DFT results

C<sub>4</sub>H<sub>4</sub>GaI<sub>3</sub>N<sub>2</sub> (P-1, no. 2) by rVV10 (remark: doubtful) -> reciprocal of the direction-averaged inverse hole effective mass 1.686 m0
La<sub>2</sub>MgO<sub>6</sub>Zr (R-3, no. 148), +0.5% biaxial strain in the (0001) plane by GAM -> reciprocal of the direction-averaged inverse hole effective mass 1.207 m0, E<sub>strained</sub> − E<sub>unstrained</sub> 0.356 meV per atom, mean biaxial stress (tension positive) 1.543 GPa
boron nitride (R3m, no. 160) by GGA-PBEsol -> reciprocal of the direction-averaged inverse hole effective mass 0.695 m0
Na<sub>3</sub>Se<sub>4</sub>Ta (I-42m, no. 121), on the lattice of Na3TaS4 by GGA-PBEsol -> reciprocal of the direction-averaged inverse hole effective mass 1.829 m0
AlGa<sub>2</sub>LaO<sub>6</sub> (R-3, no. 148) by GGA-PBEsol -> reciprocal of the direction-averaged inverse hole effective mass 1.655 m0
Br<sub>2</sub>CaPbSe<sub>2</sub>Tl<sub>2</sub> (R3m, no. 160), +3.6% shear strain between [0001] and [11-20] by rev-vdW-DF2 -> reciprocal of the direction-averaged inverse hole effective mass 0.378 m0, E<sub>strained</sub> − E<sub>unstrained</sub> 1.590 meV per atom, shear stress 0.437 GPa
rhombohedral In₅GaAlP₇ (R3m, no. 160), ε_biax = +2.4% in the (0001) plane by r²SCAN -> reciprocal of the direction-averaged inverse hole effective mass 0.214 m0, E<sub>strained</sub> − E<sub>unstrained</sub> 13.02 meV per atom, mean biaxial stress (tension positive) 3.475 GPa
C2I4 (P21/c), at 2 GPa by rev-vdW-DF2 (remark: doubtful) -> reciprocal of the direction-averaged inverse hole effective mass 1.569 m0